Computed values

According to r²SCAN+rVV10, trigonal Ba$_2$NiF$_6$ (P$\bar{3}$m1, no. 164) has a magnetization M of 0.22 μB/atom.
According to WC, a rhombohedral Mn$_2$AuC(11$\bar{2}$0) slab (R$\bar{3}$m, no. 166) (5.8 Å film) has a magnetization M of 1.27 μB/atom.
According to PBEsol, L12 Fe$_3$Ga has a magnetization M of 1.72 μB/atom.
According to HISS, monoclinic V$_2$Pd$_5$ (C2/c, no. 15) has a magnetization M of 0.82 μB/atom.
At the r2SCAN level, monoclinic Ba$_2$Ca$_2$MnCoN$_4$ (Cm, no. 8) shows a magnetization M of 0.40 μB/atom.
According to HSE06, the (001) surface of ScFe4As2 (P42/mnm) (9.3 Å film) has a magnetization M of 1.59 μB/atom.
According to HSE06, a trigonal Eu$_2$H$_3$Br(11$\bar{2}$0) slab (P$\bar{3}$m1, no. 164) (5.9 Å film) has a magnetization M of 2.33 μB/atom.
At the HSE06 level, a monoclinic Cu$_2$Ge$_3$O$_8$(100) slab (C2/m, no. 12) (4.8 Å film) (remark: not the ground state) shows a magnetization M of 0.15 μB/atom.
According to r2SCAN, rhombohedral FeCo$_4$Ni$_2$ (R3m, no. 160) has a magnetization M of 1.64 μB/atom.
At the LDA level, the (11-20) surface of BaTaRhO6 (P312) (7.9 Å film) shows a magnetization M of 0.07 μB/atom.
According to r²SCAN+rVV10, a two-dimensional (2D) nanosheet of tetragonal Ca$_2$FeO$_3$Br (P4/nmm, no. 129) (1 layer) (remark: not the ground state) has a magnetization M of 0.67 μB/atom.
According to r2SCAN, a trigonal Co$_2$NiAl$_3$(11$\bar{2}$0) slab (P3m1, no. 156) (6.7 Å film) has a magnetization M of 0.57 μB/atom.
According to MS2, cubic FeAu$_2$Zn (Fm$\bar{3}$m, no. 225) has a magnetization M of 0.76 μB/atom.
At the PBEsol level, a monoclinic RuFeIr$_3$(100) slab (C2/m, no. 12) (9.7 Å film) shows a magnetization M of 0.43 μB/atom.
According to r2SCAN, a tetragonal Rb$_2$NiBr$_5$(100) slab (I4mm, no. 107) (18.6 Å film) has a magnetization M of 0.12 μB/atom.
According to PBEsol+U, a monoclinic AmI$_2$(001) slab (P2$_1$/c, no. 14) (7.6 Å film) has a magnetization M of 2.33 μB/atom.